| Compound | Space group | Method | Result |
|---|---|---|---|
| Al7Ir4La3 | C2/m, #12 | r²SCAN | average Bader volume of La 20.4 Å³; average Bader volume of Ir 33.9 Å³; average Bader volume of Al 10.3 Å³ |
| PtRb2H4 | P4_2/mnm, #136 | r²SCAN | average Bader volume of Rb 29.6 Å³; average Bader volume of Pt 31.0 Å³; average Bader volume of H 11.1 Å³ |
| V4O7F5 | P1, #1 | r²SCAN+U | average Bader volume of V 6.7 Å³; average Bader volume of O 14.5 Å³; average Bader volume of F 13.3 Å³ |
| Y3Ir2Ga7 | Cmmm | r²SCAN | average Bader volume of Y 15.9 Å³; average Bader volume of Ir 25.8 Å³; average Bader volume of Ga 19.0 Å³ |